DFT results

- V_Ga near the interface of pseudomorphic Al0.5Ga0.5N on GaN(0001), 1.0 Å into the Al0.5Ga0.5N from interface 2, the N-face (000-1) of GaN against Al0.5Ga0.5N, site bonded to 4 N: HSE06 (remark: one site in one model; this method missed its lab check) trap energy ET − Ev in GaN band-edge reference, vertical transition -2 → -3 2.85 eV, Franck-Condon relaxation energy in charge state -3 after the vertical transition from -2 0.77 eV, trap energy ET − Ev in GaN band-edge reference, vertical transition -3 → -2 1.50 eV, Franck-Condon relaxation energy in charge state -2 after the vertical transition from -3 0.57 eV, 1D configuration coordinate offset ΔQ, charge states -2/-3 1.5 amu^½ Å